Calculated properties

CoCuAl$_{2}$ in R3m, +1% biaxial strain in the (10-10) plane; DFT-PBE; cell volume per atom 13.6 A^3/atom
Fe7Co4Ni3 in P4/mmm, -0.75% uniaxial strain along [001]; DFT-PBEsol; cell volume per atom 11.0 A^3/atom